First-principles data

Crystal	Symmetry	System	Functional	Remark	Result
Mg6PtAg2	P-3m1	(10-11)-oriented surface, 11.0 Å film	r2SCAN+SOC	-	density of states within about 0.2 eV of the Fermi level 0.412 states/eV per atom
CdHg3Zn2Te6	Pm	neutral Hg vacancy (site 2 of 3), 24-atom cell	vdW-DF-cx	-	calculated widest gap near the Fermi level 0.470 eV; calculated gap between filled and empty levels 0.000 eV
plutonium oxyfluoride (PuOF)	P4/nmm	(100)-oriented surface, 9.8 Å film	DFT (r2SCAN)	doubtful: it includes the strain energy of another functional's geometry	surface energy 0.62 J/m²
Zr2FeSi2	C2/m	neutral Fe vacancy, 30-atom cell	DFT (PBEsol)	-	density of states within about 0.4 eV of the Fermi level 0.648 states/eV per atom